DFT results

With HSE06 hybrid DFT, we obtain for an O vacancy with added N near the interface of amorphous SiO2 on amorphous InGaZnO4 (model 2) (3.2 Å into the amorphous InGaZnO4 from interface 1) (remark: one site in one model; a nearby site is lower; a lower state of another sort isn't counted; a lower structure may be missing; not checked against measurements) a binding energy (positive if bound) relative to a free N atom (Fermi level at the VBM of amorphous InGaZnO4) of 1.19 eV and a binding energy (positive if bound) relative to a free N atom (Fermi level at mid-gap of amorphous InGaZnO4) of 2.65 eV.
Calculations on missing O atom with N added, near the boundary of amorphous Al2O3 on amorphous InGaZnO4 (5.1 Å into the amorphous Al2O3 from interface 2) with HSE06 hybrid DFT (remark: one site in one model; not checked against measurements) yield a binding energy (positive if bound) relative to a free N atom (charge 0 before and after) of 5.15 eV.